First-principles data

Al4Sr7O12Te (P4/mmm, no. 123) | r2SCAN | bulk modulus 113 GPa
VBO4 (P21/c, no. 14) | r2SCAN | bulk modulus 6 GPa
BiPb2TlLi8O12 (P2, no. 3) | r2SCAN | bulk modulus 90 GPa
spinel V2GaO4 | r2SCAN | bulk modulus 209 GPa
Gd2MoO6 (C2/c) | r2SCAN | bulk modulus 119 GPa
Ga8Sn3O16 (P-3m1) | r2SCAN | bulk modulus 42 GPa
ScNi (Pm-3m) | r2SCAN | bulk modulus 117 GPa
MnClF (Pmmn, no. 59) | r2SCAN+rVV10 | bulk modulus 28 GPa
HfNi8InGa6 (Pm-3m) | r2SCAN+rVV10 | bulk modulus 171 GPa
AgSbSe (Pnma, no. 62) | r2SCAN+rVV10 | bulk modulus 47 GPa
Ca2Na3SbO6 (Fddd, no. 70) | r2SCAN | bulk modulus 88 GPa
Mn3Nb7O14 (Cmcm) | r2SCAN | bulk modulus 153 GPa
GeSi3 (I-42d, no. 122) | r2SCAN+rVV10 | bulk modulus 93 GPa
NbTaO5 (Cc, no. 9) | r2SCAN+rVV10 | bulk modulus 134 GPa
GaNaO2 (R-3m, no. 166) | r2SCAN+rVV10 | bulk modulus 141 GPa
VAl2O4 (P4122, no. 91) | r2SCAN+U | bulk modulus 218 GPa